First-principles data

## InCrO3 (R-3), neutral In-on-Cr antisite, 40-atom cell
DFT (r2SCAN) results
total spin magnetic moment of the cell: 21 μ_B
maximum local spin moment: 2.595 μ_B

## WMo₃S₄Se₄ (Pmm2), substitutional Bi on the Se site (Bi_Se) (next to 3 Mo), substitution level 1/8
DFT (LDA) results
remark: doubtful: the moment doesn't fit the electron count, so bands are partly filled on this k-mesh
total spin magnetic moment of the cell: 0.691 μ_B
maximum local spin moment: 0.132 μ_B

## InGaAl₂N₄ (P3m1), neutral vacancy on the In sublattice (V_In) (site 2 of 2), 48 atoms/cell
DFT (LDA) results
remark: doubtful: the moment doesn't fit the electron count, so bands are partly filled on this k-mesh
total spin magnetic moment of the cell: 2.72 μ_B
maximum local spin moment: 0.485 μ_B

## HfSSe (P1), Sb substituting for Se (site 1 of 5), 1 in 10
DFT-PBEsol results
remark: doubtful
total spin magnetic moment of the cell: 0.277 μ_B
maximum local spin moment: 0.125 μ_B

## AgInSiSe₄ (I4̄), substitutional Hf on the In site (Hf_In), substitution level 1/5
AM05 results
total spin magnetic moment of the cell: 0.926 μ_B
maximum local spin moment: 0.528 μ_B

## Fr₂NaTlCl₆ (Fm3̄m), neutral Na antisite on the Tl site (Na_Tl), 40 atoms/cell
DFT (r2SCAN) results
remark: doubtful: the cell's symmetry or starting geometry may have kept it from a lower structure
total spin magnetic moment of the cell: 2 μ_B
maximum local spin moment: 0.245 μ_B

## BaZrAs₂O₈ (P3̄), substitutional Si on the As site (Si_As), substitution level 1/6
DFT (r2SCAN) results
total spin magnetic moment of the cell: 1 μ_B
maximum local spin moment: 0.442 μ_B

## hexagonal CdSe, substitutional Ti on the Cd site (Ti_Cd), 25% Ti substitution
DFT (LDA) results
total spin magnetic moment of the cell: 1.959 μ_B
maximum local spin moment: 1.956 μ_B

## Bi₂O₂Te (I4/mmm), substitutional Cu on the Bi site (Cu_Bi), substitution level 1/10
HISS results
total spin magnetic moment of the cell: 1.777 μ_B
maximum local spin moment: 0.754 μ_B

## La2S2Po (P-3m1), Bi substituting for Po, 1 in 6
DFT (r2SCAN) results
total spin magnetic moment of the cell: 1 μ_B
maximum local spin moment: 0.295 μ_B

## SrSnO₃ (Imma), substitutional C on the O site (C_O) (3-fold site), substitution level 1/18
DFT (r2SCAN) results
total spin magnetic moment of the cell: 2 μ_B
maximum local spin moment: 1.247 μ_B

## Pd9NiSn2 (P4/mmm), Cd substituting for Pd (site 2 of 4), 5.56% Cd
DFT-PBEsol results
remark: doubtful
total spin magnetic moment of the cell: 2.629 μ_B